DFT results

MoOCl₄* → MoOCl₃* + Cl* on Mo(321) precovered with 5.4 Al/nm², lateral cell area: 1.11 nm² | RPBE//rev-vdW-DF2 (remark: the top lies below the separated reactants or products) | energy of the transition state relative to the gas-phase reactant -2.90 eV | energy of the transition state less that on the clean surface, both relative to the gas 1.70 eV
the reaction Ru(chd)(CO)3* → Ru(CO)3* + chd* on Ru(10-15) precovered with 11.8 H per nm², 1.69 nm² cell, chd: 1,3-cyclohexadiene | RPBE//rev-vdW-DF2 (remark: DFT didn't follow the whole path) | energy of the transition state relative to the gas-phase reactant 1.65 eV